Computed values

With rev-vdW-DF2, we obtain for Ni adatom on free-standing monolayer GaS (remark: not checked against measurements) a formation energy of the neutral defect relative to bulk fcc Ni of 1.71 eV.
Calculations on Sb on Te's site in free-standing monolayer 2H-MoTe2 with HSE (remark: not checked against measurements) yield an E_f (q = 0) vs. solid Sb and solid Te of 1.37 eV.
Calculations on free-standing 1T-SnS2 monolayer with Cd at the Sn site with rev-vdW-DF2 (remark: not checked against measurements) yield a formation energy when neutral (from hcp Cd and α-Sn) of 1.77 eV.
Calculations on Mo-site Cu in free-standing 2H-MoS2 single layer with r²SCAN+rVV10 (remark: a lower bound, as the guest's own compounds aren't counted; not checked against measurements) yield an energy of formation when neutral, molybdenum-rich, taking copper from its fcc crystal of 6.02 eV and an energy of formation when neutral, sulfur-rich, taking copper from its fcc crystal of 3.24 eV.